Calculations on ordered Sn₀.₂₅Ge₀.₅Si₀.₂₅SeS (P2) with MS1 yield an atomic volume of 27.9 A^3/atom.
Calculations on Ti₃Fe₄Ga (P4/mmm) with GGA-PBEsol yield an atomic volume of 12.2 A^3/atom.
With PET-OMat-S+D3(BJ) (machine-learned potential), we obtain for YScVAsO₈ (I4̄m2) an atomic volume of 12.7 A^3/atom.
Calculations on Tl₂HfCl₄IBr (Cm) with GGA-PBEsol yield an atomic volume of 30.2 A^3/atom.
Calculations on distrontium silicate (Sr₂SiO₄) (Fddd) with GGA-PBEsol yield an atomic volume of 14.9 A^3/atom.
Calculations on Ta₃WMo₂ (Cmmm) with PET-OMAD-S (machine-learned potential) yield an atomic volume of 16.4 A^3/atom.
Calculations on Fe₂Co₇Al₃ (Immm) with PET-OMat-S (machine-learned potential) yield an atomic volume of 11.5 A^3/atom.
Calculations on TiAu2Ga (P4/mmm) with GGA-PBEsol yield an atomic volume of 16.5 A^3/atom.